Calculated properties

monoclinic titanium sesquioxide (Ti2O3) (C2/c) / r²SCAN+U+rVV10 (remark: the magnetic order is undecided) / largest atomic moment: 0.61 μB / magnetisation: 0.00 T / lead of parallel spins over the best other order: -0.7 meV per magnetic atom
RbFeSiO4 (P63) / r²SCAN+U / largest atomic moment: 3.82 μB / magnetisation: 0.00 T / lead of parallel spins over the best other order: -9 meV per magnetic atom
orthorhombic BiCoGeO5 (Pbam) / r²SCAN+U+rVV10 (remark: the magnetic order is undecided) / largest atomic moment: 2.64 μB / magnetisation: 0.35 T / size of the spin polarisation at Fermi level: 54 % / lead of parallel spins over the best other order: 0.0 meV per magnetic atom
rhombohedral La2Cr2B3 (R-3m) / r²SCAN / largest atomic moment: 2.80 μB / magnetisation: 0.00 T / size of the spin polarisation at Fermi level: 0.00 % / lead of parallel spins over the best other order: -183 meV per magnetic atom
NiPd6InTe (I4/mmm) / GGA-PBEsol (remark: the magnetic order is undecided) / largest atomic moment: 0.82 μB / magnetisation: 0.00 T / size of the spin polarisation at Fermi level: 0.00 % / lead of parallel spins over the best other order: -1 meV per magnetic atom
triclinic ZnCrF4 (P-1) / r²SCAN+U / largest atomic moment: 2.41 μB / magnetisation: 0.00 T / lead of parallel spins over the best other order: -9 meV per magnetic atom
tetragonal La3Mn2N6 (I4/mmm) / r²SCAN / largest atomic moment: 2.21 μB / magnetisation: 0.00 T / size of the spin polarisation at Fermi level: 0.00 % / lead of parallel spins over the best other order: -11 meV per magnetic atom
Cu3ZnO4 (Pm) / r²SCAN / largest atomic moment: 0.59 μB / magnetisation: 0.00 T / lead of parallel spins over the best other order: -102 meV per magnetic atom
triclinic Cr2Mo2Te5 (P-1) / r²SCAN+rVV10 (remark: the magnetic order is undecided) / largest atomic moment: 3.73 μB / magnetisation: 0.37 T / size of the spin polarisation at Fermi level: 47 % / lead of parallel spins over the best other order: 0.0 meV per magnetic atom
triclinic AlZrMoS5 (P1) / r²SCAN+rVV10 (remark: the magnetic order is undecided) / largest atomic moment: 0.25 μB / magnetisation: 0.00 T / size of the spin polarisation at Fermi level: 52 % / lead of parallel spins over the best other order: 0.0 meV per magnetic atom
tetragonal NiTeO4 (P-42_1m) / r²SCAN+U / largest atomic moment: 1.70 μB / magnetisation: 0.00 T / lead of parallel spins over the best other order: -17 meV per magnetic atom
rhombohedral LiCa6NiMn2O12 (R32) / r²SCAN / largest atomic moment: 2.40 μB / magnetisation: 0.00 T / lead of parallel spins over the best other order: -29.3 meV per magnetic atom